Simulation summary

orthorhombic W2RuCu (Cmmm)
functional: PET-OMAD-S (machine-learned potential)
K_0: 271 GPa

TiSi2-type RuAl2, P = 8 GPa
functional: PET-OMAD-S (machine-learned potential)
K_0: 199 GPa

orthorhombic Hf2W2N3 (Imm2)
functional: DFT (PBEsol)
K_0: 305 GPa

IrCoCuAl (F-43m)
functional: hybrid DFT (HSE06)
K_0: 180 GPa

tetragonal Hf2TiSiO8 (I-4m2)
functional: PET-OMAD-S (machine-learned potential)
K_0: 216 GPa

cubic Nb3CrC4 (Pm-3m)
functional: DFT (PBEsol)
K_0: 304 GPa

Ga4Al2BP7 (R3m)
functional: PET-OMAD-S (machine-learned potential)
K_0: 86 GPa

orthorhombic Ti5Ag (Cmmm)
functional: EAM (force field)
K_0: 99 GPa